crystal, case, method, remark, result
the gas-phase reaction Si(SiCl3)(OMe)3 → Si(OMe)3 + SiCl3, -, PBE0-D3(BJ), -, BDE_298 332.4 kJ/mol; molar reaction entropy Δ_rS_m at 298 K and 1 bar 190 J/(mol K)
gas-phase reaction Hf(NMe2)3(SMe) → Hf(NMe2)3 + SMe, -, CCSD(T)//PBE0-D3(BJ), not checked against measurements, BDE_298 392.6 kJ/mol
gas-phase reaction Pb(NEt2)2 → Pb(NEt2) + NEt2, -, ωB97M(2)//PBE0-D3(BJ), not checked against measurements, BDE_298 190.8 kJ/mol
gas-phase reaction HfF3(OH) → HfF3 + OH, -, r2SCAN-D4//PBE0-D3(BJ), not checked against measurements, BDE_298 541.6 kJ/mol
gas-phase reaction Co(allyl)(CO)3 → Co(CO)3 + allyl, -, ωB97M-V//PBE0-D3(BJ), "not checked against measurements; unsure, as CCSD(T) disagrees", BDE_298 208.6 kJ/mol; ΔGr at 298 K and 1 bar 151 kJ/mol; ΔGr at 500 K and 1 bar 111 kJ/mol; ΔGr at 700 K and 1 bar 71 kJ/mol
the gas-phase reaction GeMe3(OiPr) → GeMe3 + OiPr, -, ωB97M-V//PBE0-D3(BJ), not checked against measurements, BDE_298 393.5 kJ/mol; ΔGr at 298 K and 1 bar 340 kJ/mol; ΔGr at 500 K and 1 bar 301 kJ/mol; ΔGr at 700 K and 1 bar 263 kJ/mol
gas-phase reaction MnCp(C2Me2)(CO)2 → MnCp(CO)2 + butyne, "C2Me2: 2-butyne, butyne: 2-butyne", ωB97M(2)//PBE0-D3(BJ), this method missed its lab check; far from the other functionals; a ground state's spin is unsure, BDE_298 226.2 kJ/mol
gas-phase reaction BiF2 → BiF + F, -, CCSD(T)//PBE0-D3(BJ), not checked against measurements; spin-orbit coupling is treated only roughly, BDE_298 355.5 kJ/mol
gas-phase reaction Zr(MeCp)(OEt)3 → Zr(MeCp)(OEt)2 + OEt, -, PBE0-D3(BJ), not checked against measurements, BDE_298 424.2 kJ/mol; molar reaction entropy Δ_rS_m at 298 K and 1 bar 200 J/(mol K)
the gas-phase reaction ZrCl3(dmp) → ZrCl3 + dmp, dmp: 3-dimethylaminopropyl, PBE0-D3(BJ), not checked against measurements, BDE_298 354.4 kJ/mol; molar reaction entropy Δ_rS_m at 298 K and 1 bar 216 J/(mol K)
gas-phase reaction Ru(PhEt)(dmbd) → Ru(PhEt) + dmbd, "PhEt: ethylbenzene, dmbd: 2,3-dimethylbutadiene", CCSD(T)//PBE0-D3(BJ), not checked against measurements, BDE_298 383.9 kJ/mol
gas-phase reaction SbMe2(OMe) → SbMe2 + OMe, -, PBE0-D3(BJ), not checked against measurements, BDE_298 271.6 kJ/mol; molar reaction entropy Δ_rS_m at 298 K and 1 bar 156 J/(mol K)
the gas-phase reaction Lu(NMe2)3 → Lu(NMe2)2 + NMe2, -, CCSD(T)//PBE0-D3(BJ), not checked against measurements, BDE_298 340.9 kJ/mol
gas-phase reaction W(CO)5(py) → W(CO)4(py) + CO, py: pyridine, PBE0-D3(BJ), this method missed its lab check, BDE_298 184.3 kJ/mol; molar reaction entropy Δ_rS_m at 298 K and 1 bar 163 J/(mol K)
gas-phase reaction LaCl2(OtBu) → LaCl2 + OtBu, -, ωB97M-V//PBE0-D3(BJ), not checked against measurements, BDE_298 504.5 kJ/mol; ΔGr at 298 K and 1 bar 456 kJ/mol; ΔGr at 500 K and 1 bar 419 kJ/mol; ΔGr at 700 K and 1 bar 382 kJ/mol
the gas-phase reaction HfCpBr3 → HfCpBr2 + Br, -, ωB97M(2)//PBE0-D3(BJ), not checked against measurements, BDE_298 422.7 kJ/mol